Computed values

wolframite TaInO4 (space group P2/c, #13) / AMSET without the carriers' screening of phonons (r²SCAN's bands fitted to HSE06's, with spin-orbit coupling) / μp at 600 K from AMSET: 1 cm² V⁻¹ s⁻¹ / AMSET-calculated p-type power factor maximized over carrier concentration at 600 K: 4.5 μW/(cm K²) / Seebeck coefficient calculated with AMSET at 600 K and a hole concentration of 10¹⁹ cm⁻³: 594 uV/K / p-type zT_max at 600 K for an assumed κ_lat: 0.25 / hole mobility μh at 600 K along the second-highest-mobility axis (AMSET): 1 cm² V⁻¹ s⁻¹ / intrinsic hole–polar-phonon scattering rate at 600 K: 455.5 per ps
Sb4Te2S (space group R-3m, #166), (10-17) surface plane / r²SCAN+D4 (remark: perhaps lowered by a distortion) / E_surf: 0.4 J/m²
Zr7Hf (space group Immm, #71) / r2SCAN / crystallographic density Dx: 7.34 g/cm3 / ΔE vs. competing phases: 37 meV per atom / cohesive energy: 5.75 eV atom⁻¹ / N(EF): 1.01 per eV per atom
Ni2Y6Li (space group Immm, #71) / r²SCAN, for the best-conducting or the mean polarisation (remark: above a zero of ε1 at 0.38 eV that is too damped to count) / lowest plasmon energy ħω_p (highest-conductivity or averaged polarization): 12.19 eV
SnMn2CaO6 (space group R3, #146) / Boltzmann equation in r²SCAN+U (remark: without scattering by spins) / lattice thermal conductivity anisotropy κ_max/κ_min at 300 K (r2SCAN+U, BTE): 1.39 / smallest principal value of the lattice thermal conductivity tensor at 300 K from the Boltzmann transport equation with r²SCAN+U: 5.92 W m⁻¹ K⁻¹ / κl,avg at T = 300 K from r²SCAN+U: 7.47 W m⁻¹ K⁻¹
Ni5ZrO10B2 (space group Pmc2_1, #26) / r²SCAN+U (remark: the magnetic order is undecided) / magnetic moment per atom: 0.1 Bohr magnetons per atom
SnCdCu2Te2S2 (space group C2, #5) / r²SCAN+rVV10 / crystallographic density Dx: 5.62 g/cm3 / ΔE vs. competing phases: 36 meV per atom / cohesive energy: 3.39 eV atom⁻¹
K2NiF4-type AlNdCaO4 (space group I4mm, #107) / r²SCAN+U / atomic volume: 12 Å3/atom
La3BiO6 (space group R-3), no spin / r2SCAN / atomic volume: 18 Å3/atom
zircon-type NbBO4 / r²SCAN+rVV10 / elastic shear modulus: 160 GPa / modulus of elasticity: 405 GPa
Zn3Ag2Ba (space group Cmcm, #63) / r2SCAN / electrical resistivity at 300 K: 37 μΩ·cm
Cu10LaBa (space group Pmmm, #47) / PBEsol / elastic shear modulus: 31 GPa / modulus of elasticity: 83 GPa
Pm3CO2 (space group C2/c, #15) / r²SCAN with the coupling to phonons / r2SCAN Sommerfeld coefficient: 3.99 mJ/(mol K²)
Ni3Hf2P3 (space group Pnma, #62) / r2SCAN / heat of formation: -1.1 eV atom⁻¹
Hf4Zr4N5 (space group Pmm2) / r2SCAN / magnetic moment per atom: 0.0 Bohr magnetons per atom
Sn3Bi2Se6 (space group R-3m, #166) / r²SCAN+rVV10 / magnetic moment per atom: 0.0 Bohr magnetons per atom